First-principles data

PET-MAD-S 1.6 (machine-learned potential) predicts that BeCd₃Se₄ in P4̄3m, #215 has an enthalpy of formation of -0.78 eV atom⁻¹.
PET-OMat-S (machine-learned potential) predicts that RbSbS₂ in P1̄, #2 has an enthalpy of formation of -0.74 eV atom⁻¹.
MACE-MPA-0 (machine-learned potential) predicts that InGa₃Al₂P₆ in C2, #5 has an enthalpy of formation of -0.45 eV atom⁻¹.
DFT-r2SCAN predicts that ordered Y₄In₁.₅Ga₀.₅O in Pm, #6 has an enthalpy of formation of -1.35 eV atom⁻¹.
DFT-HSE06 gives Ag6Cu in R-3m (remark: doubtful: it includes the strain energy of another functional's geometry) an enthalpy of formation of 0.04 eV atom⁻¹.
DFT-r2SCAN predicts that a 2D sheet of Nb₃ReSe₈ in Cm, #8 (1L nanosheet) (remark: doubtful: it includes the strain energy of another functional's geometry) has an enthalpy of formation of -0.87 eV atom⁻¹.
r2SCAN+rVV10 gives BeCdSSe in P3m1, #156 (remark: doubtful: it includes the strain energy of another functional's geometry) an enthalpy of formation of -0.74 eV atom⁻¹.
DFT (LDA) predicts that ordered Mg₀.₅Cd₀.₅I₂ in P2/m, #10 has an enthalpy of formation of -1.28 eV atom⁻¹.
DFT-HSE06 predicts that Co₃RhPt₂Al₈ in Cm, #8 has an enthalpy of formation of -0.70 eV atom⁻¹.
DFT-PBEsol gives Ti8Mn2Co5Rh in I4/mmm an enthalpy of formation of -0.46 eV atom⁻¹.
r2SCAN+rVV10 gives TaMoRh₈ in Cmmm, #65 an enthalpy of formation of -0.15 eV atom⁻¹.
r2SCAN+D3(BJ) predicts that InGa₂BAs₄ in R3m, #160 (remark: doubtful: it includes the strain energy of another functional's geometry) has an enthalpy of formation of -0.13 eV atom⁻¹.
DFT-r2SCAN predicts that CuTa₂O₆ in P1̄, #2 (remark: not the ground state) has an enthalpy of formation of -2.51 eV atom⁻¹.
DFT-PBEsol predicts that Mo2Co2IrSi4 in Cm has an enthalpy of formation of -0.39 eV atom⁻¹.
PET-MAD-S 1.6 (machine-learned potential) predicts that Ta₃MoGa₂C₂ in P3m1, #156 has an enthalpy of formation of -0.49 eV atom⁻¹.
DFT-r2SCAN predicts that RuWPt₄Al₈ in C2/m, #12 has an enthalpy of formation of -0.84 eV atom⁻¹.
DFT-PBEsol gives Y2PdGe in P21/m an enthalpy of formation of -0.93 eV atom⁻¹.
optPBE-vdW gives Ag₂In₅Sn in Cm, #8 (remark: doubtful: it includes the strain energy of another functional's geometry) an enthalpy of formation of 0.08 eV atom⁻¹.
DFT-r2SCAN gives Ti3Si2 in P4/mbm an enthalpy of formation of -0.80 eV atom⁻¹.
In the lab, CdSnAs2 (I-42d) shows a formation enthalpy of -60.7 kJ/mol. DFT-PBEsol predicts that chalcopyrite CdSnAs₂ has an enthalpy of formation of -0.09 eV atom⁻¹.
DFT-PBEsol predicts that CuGe₂P₃ in Cc, #9 has an enthalpy of formation of -0.12 eV atom⁻¹.
DFT-HSE06 predicts that Ca₄MgTe₄S in Immm, #71 (remark: doubtful: it includes the strain energy of another functional's geometry) has an enthalpy of formation of -1.71 eV atom⁻¹.
DFT-PBEsol gives Co₅RuNi₆Cu₃ in P31m, #157 an enthalpy of formation of 0.04 eV atom⁻¹.
MS-PBEl gives Nb₄Ru in R3̄m, #166 (remark: doubtful: it includes the strain energy of another functional's geometry) an enthalpy of formation of -0.20 eV atom⁻¹.
DFT-r2SCAN gives Mn6Si3Ge in R3m an enthalpy of formation of -0.13 eV atom⁻¹.
DFT (LDA) gives Rb₂ZrBr₅Cl in I4mm, #107 (remark: doubtful: it includes the strain energy of another functional's geometry) an enthalpy of formation of -1.94 eV atom⁻¹.
DFT-r2SCAN predicts that In₂AlPAs₂ in Pm, #6 has an enthalpy of formation of -0.45 eV atom⁻¹.
DFT-PBEsol predicts that Mg2Cd4SSe5 in P1 has an enthalpy of formation of -0.79 eV atom⁻¹.
GAM gives BaYBi in I4/mmm, #139 (remark: doubtful: it includes the strain energy of another functional's geometry) an enthalpy of formation of -0.39 eV atom⁻¹.
DFT-r2SCAN gives Ca₂Zn₁₁CuGe₄ in I4/mmm, #139 an enthalpy of formation of -0.19 eV atom⁻¹.
DFT (LDA) predicts that keithconnite (Pd₂₀Te₇) (remark: doubtful: it includes the strain energy of another functional's geometry) has an enthalpy of formation of -0.23 eV atom⁻¹.
r2SCAN+D3(BJ) predicts that Cs2Rb2Na8As3P in Fmm2 (remark: doubtful: it includes the strain energy of another functional's geometry) has an enthalpy of formation of -0.50 eV atom⁻¹.